DFT results

Cu–Y pair (neutral atoms, isolated), lowest electronic state found, relative to the separate atoms by scalar-relativistic MP2 (remark: not checked against measurements) → interaction potential at an internuclear distance of 0.35 Å 4937.4 eV, interaction potential at an internuclear distance of 0.4 Å 3447.3 eV, interaction potential at an internuclear distance of 0.45 Å 2461.3 eV, interaction potential at an internuclear distance of 0.5 Å 1796.0 eV, interaction potential at an internuclear distance of 0.6 Å 1016.0 eV, interaction potential at an internuclear distance of 0.7 Å 553.0 eV